[DFT-HSE06] (100) LaNi2GeN surface in Cmcm, 3.7 Å thick film: vacuum work function = 3.32 eV
[DFT-PBEsol] ordered PbCdS1.5Te0.5 in P1, neutral F interstitial, 32-atom simulation cell: calculated largest energy gap near the Fermi level = 0.605 eV, calculated occupied-unoccupied gap = 0.000 eV
[DFT-HSE06] ordered Mg0.5Cd0.5S0.5Te0.5 in Pmm2: unit-cell parameter a = 4.350 angstrom, length of lattice vector b = 4.369 angstrom, unit-cell parameter c = 6.079 angstrom
[DFT-r2SCAN] (100) PdAu2In surface in I-4m2, 10.3 Å thick film (remark: doubtful): density of states within about 0.2 eV of the Fermi energy = 0.434 states/eV per atom
[SOGGA] AuCu7 in Fm-3m, neutral Cu-on-Au antisite defect, 32-atom simulation cell: density of states within about 0.4 eV of the Fermi energy = 0.322 states/eV per atom
[SG4] Ag12Zn3Sn in P4/mmm: density of states within about 0.4 eV of the Fermi energy = 0.288 states/eV per atom
[r2SCAN+D3(BJ)] (11-20) Ga2Al2NP3 surface in R3m, 9.2 Å thick film: CBM depth below vacuum = 3.97 eV
[DFT-r2SCAN] YAgTe2O8 in I-4, substitutional Nb on the Te site (site 1 of 2), 1 in every 8 substituted: calculated largest energy gap near the Fermi level = 1.343 eV, calculated occupied-unoccupied gap = 0.000 eV
[DFT-PBEsol] (11-20) CoPdNi4 surface in P3m1, 3.8 Å thick film: density of states within about 0.2 eV of the Fermi energy = 1.582 states/eV per atom, spin polarisation in the vicinity of the Fermi level = -78.49 %, max. atomic spin moment ms = 1.992 μ_B
[DFT-r2SCAN] RuCo2Cu in R3m, substitutional Mn on the Co site (site 4 of 4), 25% Mn-doped: unit-cell parameter a = 2.604 angstrom, unit-cell parameter c = 50.13 angstrom, ⟨d⟩ from the doped site to its 12 NNs = 2.609 angstrom, relative change in mean atomic volume = 2.441 %
[r2SCAN+SOC] (10-10) Ti2Rh3Cu surface in P-3m1, 7.4 Å thick film: density of states within about 0.2 eV of the Fermi energy = 0.734 states/eV per atom
[DFT-PBEsol] ordered Ti2CGe0.5Sn0.5 in P-6m2, substitutional Mg on the Sn site, 1 in every 4 substituted (remark: doubtful): substitutional energy = 0.54 eV